HSE06 gives CeZrS4 (space group P4/nmm, #129) (2 + 2 superlattice) a median of the energy distribution of optical transitions of 4.207 eV.
mTASK gives CsCN (space group R3m) a median of the energy distribution of optical transitions of 15.05 eV.
HSE06 predicts that ZrSnSi2O8 (space group I-4, #82) (1 + 1 superlattice) has a median of the energy distribution of optical transitions of 11.63 eV.
HSE06+BSE predicts that BaZnO2 (space group R-3m) has a median of the energy distribution of optical transitions of 6.937 eV.